First-principles data

## Ru at the bcc W Σ5 (310)[001] symmetric tilt GB, one solute per 0.79 nm² of boundary area
RPBE results
remark: the same calculation in r2SCAN missed its lab check
E_seg at the most favorable segregation site, relative to a substitutional site in bulk W (negative if bound): -0.96 eV